We ran DFT-r2SCAN on the calcium gold zinc phosphide Ca2AuZn2P3 (P6_3/mmc) and found that its EFG tensor eigenvalue Vzz for Ca is -0.14 ×10²¹ V/m², its Ca quadrupolar asymmetry parameter ηQ is 0.00, its magnitude of the Ca quadrupole coupling constant is 0.139 MHz, its frequency of the uppermost Ca NQR line is 0.030 MHz, its EFG tensor eigenvalue Vzz for Zn is -0.40 ×10²¹ V/m² and its Zn quadrupolar asymmetry parameter ηQ is 0.00.

When intermetallic Ti3MoIr2 (Cmmm) is calculated with DFT-r2SCAN, the EFG tensor eigenvalue Vzz for Mo is -10.1 ×10²¹ V/m², the Mo quadrupolar asymmetry parameter ηQ is 0.00, the magnitude of the Mo quadrupole coupling constant is 5.35 MHz and the frequency of the uppermost Mo NQR line is 1.60 MHz.

We ran DFT-r2SCAN on the strontium rhodium antimonide SrRhSb (Pnma) and found that its EFG tensor eigenvalue Vzz for Sr is 2.52 ×10²¹ V/m², its Sr quadrupolar asymmetry parameter ηQ is 0.38, its magnitude of the Sr quadrupole coupling constant is 18.6 MHz, its frequency of the uppermost Sr NQR line is 3.06 MHz, its EFG tensor eigenvalue Vzz for Rh is 6.22 ×10²¹ V/m² and its Rh quadrupolar asymmetry parameter ηQ is 0.21.

We ran DFT-r2SCAN on PdAg3 (I4/mmm) and found that its EFG tensor eigenvalue Vzz for Pd is 0.62 ×10²¹ V/m², its Pd quadrupolar asymmetry parameter ηQ is 0.00, its magnitude of the Pd quadrupole coupling constant is 9.84 MHz and its frequency of the uppermost Pd NQR line is 2.95 MHz.

When the rubidium cobalt protactinium sulfide RbCoPaS3 (Cmcm) is calculated with DFT-r2SCAN, the EFG tensor eigenvalue Vzz for Rb is -3.27 ×10²¹ V/m², the Rb quadrupolar asymmetry parameter ηQ is 0.96, the magnitude of the Rb quadrupole coupling constant is 10.5 MHz, the frequency of the uppermost Rb NQR line is 6.03 MHz, the EFG tensor eigenvalue Vzz for Co is 6.28 ×10²¹ V/m² and the Co quadrupolar asymmetry parameter ηQ is 0.49.

When intermetallic CoNiRh (Imm2) is calculated with DFT-r2SCAN, the EFG tensor eigenvalue Vzz for Co is -0.57 ×10²¹ V/m², the Co quadrupolar asymmetry parameter ηQ is 1, the magnitude of the Co quadrupole coupling constant is 5.80 MHz, the frequency of the uppermost Co NQR line is 1.11 MHz, the EFG tensor eigenvalue Vzz for Ni is 1.67 ×10²¹ V/m² and the Ni quadrupolar asymmetry parameter ηQ is 0.19.

When Cu4La7O24Sn4Sr (Pm) is calculated with DFT-r2SCAN, the EFG tensor eigenvalue Vzz for Sr is -8.62 ×10²¹ V/m², the Sr quadrupolar asymmetry parameter ηQ is 0.92, the magnitude of the Sr quadrupole coupling constant is 63.5 MHz and the frequency of the uppermost Sr NQR line is 9.82 MHz.

We ran r²SCAN+U on Ca2VO4 (Pbam) and found that its EFG tensor eigenvalue Vzz for Ca is -3.17 ×10²¹ V/m², its Ca quadrupolar asymmetry parameter ηQ is 0.14, its magnitude of the Ca quadrupole coupling constant is 3.13 MHz, its frequency of the uppermost Ca NQR line is 0.669 MHz, its EFG tensor eigenvalue Vzz for V is 1.99 ×10²¹ V/m² and its V quadrupolar asymmetry parameter ηQ is 0.52.